Simulation summary

| crystal | symmetry | case | theory | result |
|---|---|---|---|---|
| GeSi4As4 | I-4 | - | r²SCANh | formation energy -0.05 eV/atom |
| Sc3TiRh4AsTe3 | I222 | - | Meep, on r²SCAN with the gap of HSE06 | wire-grid polarizer extinction ratio at 365 nm 43.3 dB; TM transmittance of the wire-grid polarizer at 365 nm 62 % |
| NaLiC12 | P-6m2 | spin-orbit: if heavy | r2SCAN meta-GGA | electron-phonon-coupling-weighted log-average phonon energy 102.1 meV; r2SCAN London penetration depth λ_L in the clean limit, including any SOC correction 42 nm; r2SCAN superconducting coherence length in the clean limit, including any spin-orbit correction 924 nm; r2SCAN Fermi-surface spread of the superconducting gap Δ_k, including any spin-orbit correction 14 %; λ × mean-squared phonon energy from r2SCAN (SOC correction included, if any) 7208 meV² |
| spinel ZnCo2O4 | - | temperature: 300 | Boltzmann equation in r²SCAN | directionally averaged lattice thermal conductivity κ_L at 300 K from the r2SCAN phonon BTE 57.73 W m-1 K-1; minimum principal component of κ_ph(300 K) from the BTE at the r²SCAN level 57.73 W m-1 K-1; max-to-min anisotropy ratio of the phonon thermal conductivity at 300 K from r²SCAN BTE calculations 1.00; r2SCAN BTE mode-averaged phonon linewidth normalized by frequency at 300 K 0.32 %; relative coherence contribution to the lattice thermal conductivity at 300 K (BTE, r2SCAN) 1.18 % |